At the r²SCAN+U level, TiFeMgO₄ [P4₁22, no. 91] shows a computed minimum vertical gap between the valence and conduction bands of 1.90 eV. At the HSE06 level, VCr₃Na₃Se₈ [R3̄m, no. 166] shows a computed minimum vertical gap between the valence and conduction bands of 0.37 eV. At the HSE06 level, BaCeCl4 [C2/c] shows a computed minimum vertical gap between the valence and conduction bands of 0.97 eV. According to HSE06, LiRbSeO₄ [P6₃, no. 173] has a computed minimum vertical gap between the valence and conduction bands of 6.19 eV and a bandgap calculated with spin–orbit coupling (SOC) of 6.12 eV. At the HSE06 level, HfZr2Pt4Sb4 [I-42m] shows a computed minimum vertical gap between the valence and conduction bands of 1.92 eV, a bandgap calculated with spin–orbit coupling (SOC) of 1.13 eV and a computed spin-orbit-corrected direct band-gap energy of 1.77 eV. According to HSE06, CuPbTl₂Cl₆ [I4mm, no. 107] has a computed minimum vertical gap between the valence and conduction bands of 0.45 eV. At the HSE06 level, Ac₂ErRb₃Se₆ [C2/m, no. 12] (remark: 4f levels left out) shows a computed minimum vertical gap between the valence and conduction bands of 3.35 eV. According to r²SCAN+rVV10, ErYO2Br2 [P4mm] (remark: 4f levels left out) has a computed minimum vertical gap between the valence and conduction bands of 4.85 eV. According to HSE06, Ag₂NaBr₂Cl [Cmc2₁, no. 36] has a computed minimum vertical gap between the valence and conduction bands of 3.28 eV and a bandgap calculated with spin–orbit coupling (SOC) of 3.24 eV. At the HSE06 level, GeSbTe [Pnna, no. 52] shows a computed minimum vertical gap between the valence and conduction bands of 1.19 eV, a bandgap calculated with spin–orbit coupling (SOC) of 1.05 eV and a computed spin-orbit-corrected direct band-gap energy of 1.13 eV. According to HSE06, C14H15ClN2 [P21] has a computed minimum vertical gap between the valence and conduction bands of 4.37 eV and a bandgap calculated with spin–orbit coupling (SOC) of 4.31 eV. At the HSE06 level, CoCaKCl₅ [C2/c, no. 15] shows a computed minimum vertical gap between the valence and conduction bands of 4.86 eV.